Sr2SnO4 [Cmce], under biaxial strain of -2% in the (100) plane by DFT-PBEsol => strain energy 9.220 meV per atom, average in-plane normal stress (+ tensile, − compressive) -5.145 GPa
W, [111] axis strained uniaxially by -0.5% by GFN1-xTB (tight binding) => strain energy 0.540 meV per atom, longitudinal stress in uniaxial tension (+) or compression (−) -2.161 GPa
Ni2Cu2Al [I4/mmm], under biaxial strain of +1% in the (001) plane by EAM (force field) => strain energy 0.369 meV per atom, average in-plane normal stress (+ tensile, − compressive) 0.485 GPa
YPd [Cmcm], [010] axis strained uniaxially by +2.4% by MACE-MPA-0 (machine-learned potential) => strain energy 2.802 meV per atom, longitudinal stress in uniaxial tension (+) or compression (−) 1.578 GPa
ordered Sr0.5Ca0.5Sc2O4 [F-43m], under biaxial strain of +1.5% in the (110) plane by DFT-r2SCAN => strain energy 4.397 meV per atom, average in-plane normal stress (+ tensile, − compressive) 3.425 GPa
ordered In0.25Ga0.75Se0.875S0.125 [P3m1], under biaxial strain of +1% in the (0001) plane by r2SCAN+D3(BJ) => strain energy 1.768 meV per atom, average in-plane normal stress (+ tensile, − compressive) 1.098 GPa
Ba6SrCa2Zn3 [Cmm2], +3% biaxial strain in the (001) plane by DFT-r2SCAN (remark: doubtful) => strain energy 7.609 meV per atom
In5NP2As2 [R3m], under biaxial strain of -1.6% in the (0001) plane by GFN1-xTB (tight binding) => strain energy 4.187 meV per atom, average in-plane normal stress (+ tensile, − compressive) -1.664 GPa
Mg2LaHgP3 [P63/mmc], [11-20] axis strained uniaxially by +1.2% by DFT (LDA) => strain energy 0.703 meV per atom, longitudinal stress in uniaxial tension (+) or compression (−) 1.056 GPa
Na3TeF [Pm-3m], under biaxial strain of -2.4% in the (001) plane by DFT (LDA) => strain energy 5.972 meV per atom, average in-plane normal stress (+ tensile, − compressive) -2.207 GPa
Nb, [001] axis strained uniaxially by -0.75% by GFN1-xTB (tight binding) => strain energy 0.163 meV per atom, longitudinal stress in uniaxial tension (+) or compression (−) -0.644 GPa
ordered Sn0.4Ge0.6S0.4Se0.6 [R3m], [0001] axis strained uniaxially by -2.25% by r2SCAN+rVV10 => strain energy 0.913 meV per atom, longitudinal stress in uniaxial tension (+) or compression (−) -0.571 GPa
Pb4SnTe5 [R-3m], -3% biaxial strain in the (0001) plane, other dimensions held by GFN1-xTB (tight binding) => strain energy 34.62 meV per atom, average in-plane normal stress (+ tensile, − compressive) -6.596 GPa
W2B [I4/mcm], -1.5% biaxial strain in the (110) plane by PET-OMAD-S (machine-learned potential) => strain energy 10.34 meV per atom, average in-plane normal stress (+ tensile, − compressive) -9.231 GPa
alpha-cristobalite SiO2 [P41212], +2% biaxial strain in the (100) plane by non-SCC DFTB (tight binding) => strain energy 1.609 meV per atom, average in-plane normal stress (+ tensile, − compressive) 0.957 GPa
Fr2CdH4 [I4/mmm], +3.6% shear, axes [001] and [110] by DFT-r2SCAN => strain energy 0.499 meV per atom, shear stress 0.218 GPa